Si hopping along B(for Si⁰)-Si³⁺-O at a Si(001)/SiO2 interface, model A (entry 25: Si-Si 2.34 Å, Si-O-Si 140°)
functional: HSE06 hybrid DFT
defect formation energy E_form, taking the atom in crystalline silicon as the reference: 2.76 eV
total-energy change for the migration step: -0.743 eV
migration energy: 0.957 eV